When $\mathrm{H_{i}}$ in rutile germanium oxide (defects of charge +1 at 1 × 10²⁰ cm⁻³, no scattering by free electrons or holes) is calculated with r2SCAN + T-matrix and Boltzmann transport (remark: this method missed its lab check on dopants that give free carriers; the defect's scattering is probably a little low), the lattice thermal conductivity at 300 K (perpendicular to c) is 41.0 W/(m K) and the lattice thermal conductivity at 300 K (along c) is 65.2 W/(m K).